[DFT (LDA)] titanium diantimonide [I4/mcm], (101) face, 10.8 Å thin film: work function Φ = 4.56 eV
[DFT (LDA)] AgCuNa₂O₄ [Pm], neutral copper-on-silver antisite (Cu_Ag), biaxial ε∥ = +0.5%, (100) plane in the ordered lattice's basis, cell size 32 atoms, μi at pure-element values (remark: doubtful: it includes the strain energy of another functional's geometry): defect formation enthalpy ΔHf = -1.17 eV
[DFT (LDA)] RuCoNi2Si8 [P2/m], Cu substituting for Ni (site 2 of 2), 1 in 4: density of states within about 0.4 eV of the Fermi energy = 0.279 states/eV per atom
[vdW-DF2] 2H-aluminum phosphide: cell volume per atom = 22.2 Å^3/atom
[SCAN] BGaP₂ [P3m1] (remark: doubtful: it includes the strain energy of another functional's geometry): formation energy per atom = -0.16 eV per atom
[PBE+D3(BJ)] As₂Sb₂Se₃Te₃ [Cm], neutral vacancy on the antimony sublattice (V_Sb) (site 1 of 2), periodic cell with 30 atoms: mean radial displacement of the defect's first coordination shell (positive outward) = -0.145 Å, maximum change in position of a host atom = 0.323 Å
[DFT-PBEsol] stishovite (silica) [P4₂/mnm], (100) face, 6.3 Å thin film: γ_surf = 1.29 J m⁻² [experiment: SiO2 (amorphous): mean surface energy = 0.259 J/m² (296 K, heat of solution)]
[DFT-PBEsol] N₃VZr₂ [P-3m1] (remark: doubtful): density of states within about 0.4 eV of the Fermi energy = 0.534 states/eV per atom, Hill shear modulus = 158.3 GPa, Hill Young's modulus EH = 399.8 GPa, elastic stiffness constant C11 = 468.3 GPa, elastic stiffness constant C12 = 157.6 GPa, elastic stiffness constant C13 = 206.8 GPa
[DFT-PBEsol] Al₂CuIr [P6₃mc], gold on the iridium site (Au_Ir), 1 in every 8 substituted: substitution energy E_sub = 0.56 eV
[PBE+D3(BJ)] In3Ga5Se8 [Cm], sheet, 2 layers (remark: doubtful): ionization potential = 5.49 eV
[DFT-PBE] K2NiF4-type Ba₂O₄Ru, (001) face, 6.8 Å thin film: average nearest-neighbor distance = 2.249 Å, slab thickness between the outermost nuclei = 4.112 Å, min. internuclear distance = 2.008 Å
[DFT-r2SCAN] γ-Y2Si2O7 [P21/c], (010) surface, 5.4 Å film: electron affinity = 2.11 eV
[DFT-PBE] B2 IrAl [Pm-3m], (110) surface, 16.9 Å film (remark: doubtful: it includes the strain energy of another functional's geometry): γ_surf = 1.68 J m⁻²
[PBE+D3] indium oxybromide [Pmmn], germanium on the indium site (Ge_In), 1 in every 8 substituted (remark: doubtful: the moment doesn't fit the electron count, so bands are partly filled on this k-mesh): net spin magnetisation per cell = 0.777 μ_B, highest spin moment of any atom = 0.220 μ_B
[DFT-PBEsol] tantala [Pmmn], (010) face, 13.0 Å thin film: γ_surf = 0.75 J m⁻²
[DFT (LDA)] Bi3SbTe6 [Cm], sheet, 1 layer: electron affinity = 4.58 eV